Computed values

LDA gives C solute in (001)-oriented Si (−2% strain) in contact with Bi at Δμ = −0.35 eV a surface energy of 1.04 J/m², a mean surface stress of -1.01 N/m, a distance to a phase boundary of 0.30 eV and a segregation energy of 0.333 eV.